| Formula | Space group | Case | Method | Remark | Result |
|---|---|---|---|---|---|
| monoclinic ordered InSe$_{1.25}$S$_{0.75}$ | Cm | 52% unlike-species pairs, Cm ordering | LDA | doubtful: it includes the strain energy of another functional's geometry | E$_{rel}$ (reference: Cm ordering, 44% unlike pairs) -3.342 meV atom⁻¹ |
| hexagonal ordered FrZn$_{0.5}$Cd$_{0.5}$As | P$\bar{6}$m2 | biaxial ε$_∥$ = +0.5%, (0001) plane | HSEsol+SOC | - | strain energy 0.536 meV atom⁻¹; average of the two in-plane principal stresses (tension taken as positive) 0.527 GPa |